Simulation summary

## zinc-blende gallium monoarsenide, As vacancy (V_As), q = +2, S = 1/2, approximately C_3v symmetry
PBEsol on HSE06 geometries results
remark: this charge is never the stable one
net unpaired spin on all arsenic atoms combined: 0.24 electrons
net unpaired spin on all gallium atoms combined: 0.76 electrons